compound & space group & theory & result \\
\hline
Pb4La2O7 & P-1 & r2SCAN+rVV10 & elastic constant (C45) -3.9 GPa; elastic constant (C46) 0.2 GPa; elastic constant (C56) -2.0 GPa \\
Ho2NiSn6 & Cmmm & DFT (r2SCAN) & elastic constant (C44) 41.2 GPa; elastic constant (C55) 61.5 GPa; elastic constant (C66) 45.9 GPa \\
Ba3SrPd8 & R3m & DFT (r2SCAN) & elastic constant (C11) 126 GPa; elastic constant (C12) 64.3 GPa; elastic constant (C13) 59.2 GPa; elastic constant (C33) 132 GPa; elastic constant (C44) 25.5 GPa; elastic constant (C14) -7.7 GPa \\
AgGa(SO4)2 & C2/m & DFT (r2SCAN) & elastic constant (C11) 110 GPa; elastic constant (C12) 57.4 GPa; elastic constant (C13) 28.8 GPa; elastic constant (C22) 198 GPa; elastic constant (C23) 43.7 GPa; elastic constant (C33) 72.8 GPa \\
Hf3NiZn2Al3 & P-62m & DFT (r2SCAN) & elastic constant (C11) 244 GPa; elastic constant (C12) 71.9 GPa; elastic constant (C13) 99.6 GPa; elastic constant (C33) 212 GPa; elastic constant (C44) 131 GPa \\
Sr2Mg3 & Fdd2 & DFT (r2SCAN) & elastic constant (C44) 9.7 GPa; elastic constant (C55) 9.4 GPa; elastic constant (C66) 15.2 GPa \\
Mg2ZrTiN4 & P2/m & DFT (r2SCAN) & elastic constant (C11) 377 GPa; elastic constant (C12) 92.4 GPa; elastic constant (C13) 82.9 GPa; elastic constant (C22) 464 GPa; elastic constant (C23) 82.6 GPa; elastic constant (C33) 468 GPa \\
Ca5Mg4 & C2/m & DFT (r2SCAN) & elastic constant (C11) 52.2 GPa; elastic constant (C12) 5.9 GPa; elastic constant (C13) 13.1 GPa; elastic constant (C22) 52.2 GPa; elastic constant (C23) 19.4 GPa; elastic constant (C33) 39.6 GPa \\
Zn2(TeO3)F2 & Pnma & DFT (r2SCAN) & elastic constant (C11) 123 GPa; elastic constant (C12) 59.0 GPa; elastic constant (C13) 51.3 GPa; elastic constant (C22) 167 GPa; elastic constant (C23) 62.5 GPa; elastic constant (C33) 118 GPa \\
Cs2Bi2US6 & C2/m & r2SCAN+rVV10 & elastic constant (C11) 71.4 GPa; elastic constant (C12) 24.0 GPa; elastic constant (C13) 17.5 GPa; elastic constant (C22) 72.3 GPa; elastic constant (C23) 19.8 GPa; elastic constant (C33) 52.3 GPa \\
Ni13Al2 & P-1 & DFT (r2SCAN) & elastic constant (C44) 116 GPa; elastic constant (C55) 109 GPa; elastic constant (C66) 137 GPa; elastic constant (C14) 8.6 GPa; elastic constant (C15) -39.2 GPa; elastic constant (C16) 11.9 GPa \\
BaHgSe2 & Pmc21 & r2SCAN+rVV10 & elastic constant (C11) 64.3 GPa; elastic constant (C12) 26.1 GPa; elastic constant (C13) 23.0 GPa; elastic constant (C22) 55.0 GPa; elastic constant (C23) 29.9 GPa; elastic constant (C33) 56.7 GPa \\
Hf6RhBi2 & P-62m & DFT (r2SCAN) & elastic constant (C11) 204 GPa; elastic constant (C12) 100 GPa; elastic constant (C13) 81.2 GPa; elastic constant (C33) 189 GPa; elastic constant (C44) 79.8 GPa \\
Ca3AgIn & Cmcm & DFT (r2SCAN) & elastic constant (C44) 23.2 GPa; elastic constant (C55) 10.7 GPa; elastic constant (C66) 24.5 GPa \\
Rb2(O2)Br & C2/m & r2SCAN+rVV10 & elastic constant (C11) 23.2 GPa; elastic constant (C12) 16.7 GPa; elastic constant (C13) 15.1 GPa; elastic constant (C22) 23.5 GPa; elastic constant (C23) 16.2 GPa; elastic constant (C33) 32.6 GPa \\
V2Pd5Pt5 & C2/m & DFT (r2SCAN) & elastic constant (C44) 111 GPa; elastic constant (C55) 105 GPa; elastic constant (C66) 118 GPa; elastic constant (C15) 2.7 GPa; elastic constant (C25) 4.1 GPa; elastic constant (C35) 0.1 GPa \\
MgTaNbO6 & P-31c & DFT (r2SCAN) & elastic constant (C11) 320 GPa; elastic constant (C12) 150 GPa; elastic constant (C13) 61.8 GPa; elastic constant (C33) 160 GPa; elastic constant (C44) 53.2 GPa; elastic constant (C15) -10.0 GPa \\
Ca4MnN4 & P-1 & DFT (r2SCAN) & elastic constant (C24) 16.9 GPa; elastic constant (C25) 16.2 GPa; elastic constant (C26) 3.0 GPa; elastic constant (C34) 5.5 GPa; elastic constant (C35) -19.0 GPa; elastic constant (C36) -8.9 GPa \\
CsThS2F & P21/m & r2SCAN+rVV10 & elastic constant (C44) 17.3 GPa; elastic constant (C55) 4.1 GPa; elastic constant (C66) 14.2 GPa; elastic constant (C15) 2.8 GPa; elastic constant (C25) 0.0 GPa; elastic constant (C35) -3.3 GPa \\
Ga2Al2GeO8 & C2/m & DFT (r2SCAN) & elastic constant (C11) 230 GPa; elastic constant (C12) 122 GPa; elastic constant (C13) 131 GPa; elastic constant (C22) 407 GPa; elastic constant (C23) 105 GPa; elastic constant (C33) 365 GPa \\
Nb2MoTe6 & C2/m & r2SCAN+rVV10 & elastic constant (C11) 50.1 GPa; elastic constant (C12) 15.0 GPa; elastic constant (C13) 37.1 GPa; elastic constant (C22) 115 GPa; elastic constant (C23) 23.5 GPa; elastic constant (C33) 68.5 GPa \\
Na6Be8O11 & P-1 & DFT (r2SCAN) & elastic constant (C11) 113 GPa; elastic constant (C12) 44.1 GPa; elastic constant (C13) 50.9 GPa; elastic constant (C22) 182 GPa; elastic constant (C23) 42.7 GPa; elastic constant (C33) 154 GPa \\
LaFeGe2O7 & P21/c & r2SCAN+U & elastic constant (C11) 174 GPa; elastic constant (C12) 81.7 GPa; elastic constant (C13) 101 GPa; elastic constant (C22) 278 GPa; elastic constant (C23) 102 GPa; elastic constant (C33) 216 GPa \\
La6Sb3Se2S & C2/m & r2SCAN+rVV10 & elastic constant (C11) 152 GPa; elastic constant (C12) 22.4 GPa; elastic constant (C13) 24.3 GPa; elastic constant (C22) 114 GPa; elastic constant (C23) 65.3 GPa; elastic constant (C33) 110 GPa \\
Mg3SeS2 & Cc & DFT (r2SCAN) & elastic constant (C11) 89.9 GPa; elastic constant (C12) 42.6 GPa; elastic constant (C13) 36.1 GPa; elastic constant (C22) 89.7 GPa; elastic constant (C23) 36.4 GPa; elastic constant (C33) 95.9 GPa \\
tin(II) phenylphosphonate & Cc & r2SCAN+rVV10 & elastic constant (C46) -6.1 GPa \\
Ca3HfPd4 & P4/mmm & DFT (r2SCAN) & elastic constant (C11) 111 GPa; elastic constant (C12) 68.3 GPa; elastic constant (C13) 49.0 GPa; elastic constant (C33) 117 GPa; elastic constant (C44) 29.2 GPa; elastic constant (C66) 34.2 GPa \\
SrZnHf2N4 & Cmcm & DFT (r2SCAN) & elastic constant (C11) 394 GPa; elastic constant (C12) 77.9 GPa; elastic constant (C13) 80.0 GPa; elastic constant (C22) 354 GPa; elastic constant (C23) 86.7 GPa; elastic constant (C33) 324 GPa \\
Ni2PtSi & Fmmm & DFT (r2SCAN) & elastic constant (C11) 295 GPa; elastic constant (C12) 180 GPa; elastic constant (C13) 190 GPa; elastic constant (C22) 340 GPa; elastic constant (C23) 191 GPa; elastic constant (C33) 308 GPa \\
P2TeO7 & P-1 & DFT (r2SCAN) & elastic constant (C11) 65.6 GPa; elastic constant (C12) 31.0 GPa; elastic constant (C13) 14.9 GPa; elastic constant (C22) 84.6 GPa; elastic constant (C23) 17.4 GPa; elastic constant (C33) 60.5 GPa \\
As2OS2 & P1 & r2SCAN+rVV10 & elastic constant (C45) -2.7 GPa; elastic constant (C46) -2.0 GPa; elastic constant (C56) 6.4 GPa \\
MnNi3Ga & C2/c & DFT (r2SCAN) & elastic constant (C11) 310 GPa; elastic constant (C12) 138 GPa; elastic constant (C13) 76.3 GPa; elastic constant (C22) 270 GPa; elastic constant (C23) 120 GPa; elastic constant (C33) 324 GPa \\